DFT results

r²SCAN+rVV10 run on Sn5Te6 (space group C2/m) (remark: metallic, and in good metals electrons carry most of the heat) finished: Pugh ratio (K/G) = 2.24, compressional wave velocity = 3.10 km s⁻¹, transverse wave speed cT = 1.64 km s⁻¹, mean sound velocity vm = 1.83 km s⁻¹, characteristic Debye temperature Θ = 172 K, κL,min = 0.35 W/m-K
r²SCAN run on Cu4GaZr (space group F-43m, No. 216) (remark: metallic, and in good metals electrons carry most of the heat) finished: Pugh ratio (K/G) = 7.12, compressional wave velocity = 4.56 km s⁻¹, transverse wave speed cT = 1.57 km s⁻¹, mean sound velocity vm = 1.78 km s⁻¹, characteristic Debye temperature Θ = 221 K, κL,min = 0.75 W/m-K
r²SCAN run on Au2GeSiY2 (space group P3m1, No. 156) (remark: metallic, and in good metals electrons carry most of the heat) finished: Pugh ratio (K/G) = 2.13, compressional wave velocity = 4.21 km s⁻¹, transverse wave speed cT = 2.26 km s⁻¹, mean sound velocity vm = 2.53 km s⁻¹, characteristic Debye temperature Θ = 274 K, κL,min = 0.64 W/m-K
r²SCAN run on Gd2GeO5 (space group C2/c) finished: Pugh ratio (K/G) = 1.51, compressional wave velocity = 4.60 km s⁻¹, transverse wave speed cT = 2.73 km s⁻¹, mean sound velocity vm = 3.02 km s⁻¹, characteristic Debye temperature Θ = 368 K, κL,min = 0.94 W/m-K
r²SCAN run on Pd6SiZn2 (space group P-62m, No. 189) (remark: metallic, and in good metals electrons carry most of the heat) finished: Pugh ratio (K/G) = 5.06, compressional wave velocity = 4.48 km s⁻¹, transverse wave speed cT = 1.77 km s⁻¹, mean sound velocity vm = 2.01 km s⁻¹, characteristic Debye temperature Θ = 246 K, κL,min = 0.76 W/m-K
r²SCAN run on IrSiTb (space group Pnma, No. 62) (remark: metallic, and in good metals electrons carry most of the heat) finished: Pugh ratio (K/G) = 2.05, compressional wave velocity = 4.62 km s⁻¹, transverse wave speed cT = 2.51 km s⁻¹, mean sound velocity vm = 2.80 km s⁻¹, characteristic Debye temperature Θ = 318 K, κL,min = 0.78 W/m-K
r²SCAN run on AsSTi (space group Immm, No. 71) (remark: metallic, and in good metals electrons carry most of the heat) finished: Pugh ratio (K/G) = 1.43, compressional wave velocity = 6.43 km s⁻¹, transverse wave speed cT = 3.87 km s⁻¹, mean sound velocity vm = 4.28 km s⁻¹, characteristic Debye temperature Θ = 497 K, κL,min = 1.2 W/m-K
r²SCAN run on MgMnIn4S8 (space group R3m) finished: Pugh ratio (K/G) = 2.73, compressional wave velocity = 5.08 km s⁻¹, transverse wave speed cT = 2.52 km s⁻¹, mean sound velocity vm = 2.83 km s⁻¹, characteristic Debye temperature Θ = 299 K, κL,min = 0.71 W/m-K
r²SCAN run on Au4Sc3 (space group I4/mmm, No. 139) (remark: metallic, and in good metals electrons carry most of the heat) finished: Pugh ratio (K/G) = 2.33, compressional wave velocity = 3.89 km s⁻¹, transverse wave speed cT = 2.03 km s⁻¹, mean sound velocity vm = 2.27 km s⁻¹, characteristic Debye temperature Θ = 252 K, κL,min = 0.62 W/m-K
r²SCAN run on Si4TaW (space group C2/m, No. 12) (remark: metallic, and in good metals electrons carry most of the heat) finished: Pugh ratio (K/G) = 1.20, compressional wave velocity = 6.86 km s⁻¹, transverse wave speed cT = 4.31 km s⁻¹, mean sound velocity vm = 4.75 km s⁻¹, characteristic Debye temperature Θ = 587 K, κL,min = 1.5 W/m-K
r²SCAN run on VRh2Pt6 (space group C2/m) (remark: metallic, and in good metals electrons carry most of the heat) finished: Pugh ratio (K/G) = 2.37, compressional wave velocity = 4.69 km s⁻¹, transverse wave speed cT = 2.44 km s⁻¹, mean sound velocity vm = 2.73 km s⁻¹, characteristic Debye temperature Θ = 332 K, κL,min = 0.89 W/m-K
r²SCAN run on Al8W3 (space group C2/m, No. 12) (remark: metallic, and in good metals electrons carry most of the heat) finished: Pugh ratio (K/G) = 1.36, compressional wave velocity = 6.46 km s⁻¹, transverse wave speed cT = 3.94 km s⁻¹, mean sound velocity vm = 4.35 km s⁻¹, characteristic Debye temperature Θ = 526 K, κL,min = 1.3 W/m-K
r²SCAN run on Mg2HfO4 (space group Fd-3m) finished: Pugh ratio (K/G) = 2.22, compressional wave velocity = 6.44 km s⁻¹, transverse wave speed cT = 3.42 km s⁻¹, mean sound velocity vm = 3.82 km s⁻¹, characteristic Debye temperature Θ = 506 K, κL,min = 1.5 W/m-K
r²SCAN run on Mg3ZnGa3 (space group C2/m) (remark: metallic, and in good metals electrons carry most of the heat) finished: Pugh ratio (K/G) = 2.56, compressional wave velocity = 4.53 km s⁻¹, transverse wave speed cT = 2.29 km s⁻¹, mean sound velocity vm = 2.57 km s⁻¹, characteristic Debye temperature Θ = 287 K, κL,min = 0.71 W/m-K
r²SCAN run on MgAg6Ga (space group P4/mmm) (remark: metallic, and in good metals electrons carry most of the heat) finished: Pugh ratio (K/G) = 3.56, compressional wave velocity = 3.80 km s⁻¹, transverse wave speed cT = 1.72 km s⁻¹, mean sound velocity vm = 1.93 km s⁻¹, characteristic Debye temperature Θ = 223 K, κL,min = 0.60 W/m-K
r²SCAN run on Ir2NbV (space group P4/mmm, No. 123) (remark: metallic, and in good metals electrons carry most of the heat) finished: Pugh ratio (K/G) = 2.11, compressional wave velocity = 5.56 km s⁻¹, transverse wave speed cT = 3.00 km s⁻¹, mean sound velocity vm = 3.35 km s⁻¹, characteristic Debye temperature Θ = 406 K, κL,min = 1.1 W/m-K
r²SCAN run on CoGaY4 (space group C2/c, No. 15) (remark: metallic, and in good metals electrons carry most of the heat) finished: Pugh ratio (K/G) = 2.42, compressional wave velocity = 3.82 km s⁻¹, transverse wave speed cT = 1.97 km s⁻¹, mean sound velocity vm = 2.21 km s⁻¹, characteristic Debye temperature Θ = 221 K, κL,min = 0.49 W/m-K
r²SCAN run on CaLa4Si3O13 (space group P63) finished: Pugh ratio (K/G) = 2.24, compressional wave velocity = 6.16 km s⁻¹, transverse wave speed cT = 3.26 km s⁻¹, mean sound velocity vm = 3.65 km s⁻¹, characteristic Debye temperature Θ = 453 K, κL,min = 1.2 W/m-K
r²SCAN run on Sc5Se4Sn (space group I4/m, No. 87) (remark: metallic, and in good metals electrons carry most of the heat) finished: Pugh ratio (K/G) = 1.71, compressional wave velocity = 5.29 km s⁻¹, transverse wave speed cT = 3.03 km s⁻¹, mean sound velocity vm = 3.37 km s⁻¹, characteristic Debye temperature Θ = 361 K, κL,min = 0.82 W/m-K
r²SCAN run on CaPdZn (space group Pnma, No. 62) (remark: metallic, and in good metals electrons carry most of the heat) finished: Pugh ratio (K/G) = 2.85, compressional wave velocity = 4.23 km s⁻¹, transverse wave speed cT = 2.07 km s⁻¹, mean sound velocity vm = 2.32 km s⁻¹, characteristic Debye temperature Θ = 255 K, κL,min = 0.63 W/m-K
r²SCAN+U run on Mo2Ni3O11Te (space group C2/m, No. 12) finished: Pugh ratio (K/G) = 2.01, compressional wave velocity = 5.71 km s⁻¹, transverse wave speed cT = 3.12 km s⁻¹, mean sound velocity vm = 3.48 km s⁻¹, characteristic Debye temperature Θ = 451 K, κL,min = 1.3 W/m-K
r²SCAN run on Co2Y13 (space group P-1, No. 2) (remark: metallic, and in good metals electrons carry most of the heat) finished: Pugh ratio (K/G) = 1.68, compressional wave velocity = 3.88 km s⁻¹, transverse wave speed cT = 2.24 km s⁻¹, mean sound velocity vm = 2.48 km s⁻¹, characteristic Debye temperature Θ = 237 K, κL,min = 0.48 W/m-K
r²SCAN+U run on CaNi2O8P2 (space group C2/c, No. 15) finished: Pugh ratio (K/G) = 2.46, compressional wave velocity = 5.77 km s⁻¹, transverse wave speed cT = 2.96 km s⁻¹, mean sound velocity vm = 3.32 km s⁻¹, characteristic Debye temperature Θ = 434 K, κL,min = 1.3 W/m-K
r²SCAN run on CSn2Y4 (space group I4/mmm, No. 139) (remark: metallic, and in good metals electrons carry most of the heat) finished: Pugh ratio (K/G) = 1.53, compressional wave velocity = 4.96 km s⁻¹, transverse wave speed cT = 2.93 km s⁻¹, mean sound velocity vm = 3.25 km s⁻¹, characteristic Debye temperature Θ = 326 K, κL,min = 0.68 W/m-K